We ran r2SCAN on CaMoO3 in No. 140 (lattice parameters set to SrMoO3 values) and found that its spectral reflectance at 589 nm is 68.31 %, its n at 589 nm is 0.235, its extinction coefficient κ (λ = 589 nm) is 1.200, its n at 193 nm is 2.216 and its extinction coefficient κ (λ = 193 nm) is 0.471.
We ran LDA on cubic antiperovskite Ca3GeO in Pm-3m (+1% biaxial strain in the (001) plane) and found that its spectral reflectance at 589 nm is 38.70 %, its n at 589 nm is 3.299, its extinction coefficient κ (λ = 589 nm) is 1.746, its n at 193 nm is 0.862 and its extinction coefficient κ (λ = 193 nm) is 1.598.
We ran r2SCAN on K2BaPtO4 in I-4m2 (+2% biaxial strain in the (001) plane) (remark: doubtful: two programs disagree under PBEsol) and found that its spectral reflectance at 589 nm is 14.66 %, its n at 589 nm is 1.239 and its extinction coefficient κ (λ = 589 nm) is 0.891.
We ran PBEsol on Mn5V3 in Cmmm (remark: doubtful) and found that its spectral reflectance at 589 nm is 59.41 %, its n at 589 nm is 4.300, its extinction coefficient κ (λ = 589 nm) is 3.779, its n at 193 nm is 0.843 and its extinction coefficient κ (λ = 193 nm) is 2.195.
We ran SCAN+rVV10 on Al in Pa-3 and found that its spectral reflectance at 589 nm is 94.87 %, its n at 589 nm is 0.719, its extinction coefficient κ (λ = 589 nm) is 7.284, its n at 193 nm is 0.086 and its extinction coefficient κ (λ = 193 nm) is 2.197. When Al (Fm-3m) is measured, the refractive index is 1.304 (at 620 nm).
When MgTaOs2 in P4/mmm is calculated with WC, the spectral reflectance at 589 nm is 52.15 %, the n at 589 nm is 4.733, the extinction coefficient κ (λ = 589 nm) is 2.587, the n at 193 nm is 1.456 and the extinction coefficient κ (λ = 193 nm) is 2.860.
When Zn3Ge in No. 71 is calculated with PBEsol, the spectral reflectance at 589 nm is 83.38 %, the n at 589 nm is 2.373, the extinction coefficient κ (λ = 589 nm) is 6.764, the n at 193 nm is 0.302 and the extinction coefficient κ (λ = 193 nm) is 2.026.
When La2LuAlO6 in No. 87 is calculated with HSE06+BSE, the spectral reflectance at 589 nm is 12.55 % and the n at 589 nm is 2.097.
We ran PBEsol on Cd5S4Se in I4/m (-1% uniaxial strain along [001]) and found that its spectral reflectance at 589 nm is 32.14 %, its n at 589 nm is 3.605, its extinction coefficient κ (λ = 589 nm) is 0.207, its n at 193 nm is 1.427 and its extinction coefficient κ (λ = 193 nm) is 2.038.
We ran r2SCAN on TaCo2Al5 in I4/mmm (at 3 GPa) and found that its spectral reflectance at 589 nm is 54.01 %, its n at 589 nm is 3.847, its extinction coefficient κ (λ = 589 nm) is 3.156, its n at 193 nm is 1.778 and its extinction coefficient κ (λ = 193 nm) is 2.686.
We ran r2SCAN on LaNi2AsN in No. 63 ([001], [010] shear strain component = +3%) and found that its spectral reflectance at 589 nm is 45.14 %, its n at 589 nm is 2.401, its extinction coefficient κ (λ = 589 nm) is 2.437, its n at 193 nm is 2.082 and its extinction coefficient κ (λ = 193 nm) is 1.354.
We ran r2SCAN on Ba3In2O6 in No. 139 (remark: doubtful) and found that its spectral reflectance at 589 nm is 17.31 %.
When NiAuSb4 in P4/mmm is calculated with TM, the spectral reflectance at 589 nm is 71.30 %, the n at 589 nm is 2.120, the extinction coefficient κ (λ = 589 nm) is 4.451, the n at 193 nm is 0.857 and the extinction coefficient κ (λ = 193 nm) is 2.228.
We ran PBEsol on Nb2Cu in I4/mcm (on the lattice of Nb2Pt) and found that its spectral reflectance at 589 nm is 57.40 %, its n at 589 nm is 3.136, its extinction coefficient κ (λ = 589 nm) is 3.513, its n at 193 nm is 1.191 and its extinction coefficient κ (λ = 193 nm) is 1.772.
We ran LC-ωPBE on Cu2HgSiSSe3 in Cm and found that its spectral reflectance at 589 nm is 15.01 %, its n at 589 nm is 2.265, its extinction coefficient κ (λ = 589 nm) is 0.000, its n at 193 nm is 2.935 and its extinction coefficient κ (λ = 193 nm) is 0.404.
We ran MN15-L on AgAuSn in No. 216 and found that its spectral reflectance at 589 nm is 74.36 %, its n at 589 nm is 0.934, its extinction coefficient κ (λ = 589 nm) is 3.291, its n at 193 nm is 0.838 and its extinction coefficient κ (λ = 193 nm) is 1.521.